Calculated properties

Hf3N2 (space group R3m); r²SCAN; unscreened Drude ħω_p 3.25 eV; minimum principal-axis bare plasma energy ħω_p,min 2.96 eV; energy of the lowest-lying plasmon 14.82 eV; plasmonic figure of merit −ε′/ε″ at 633 nm 0.06; percentage of solar radiation absorbed by an opaque slab 48 %; daylight transmittance of a 10 nm film 40 %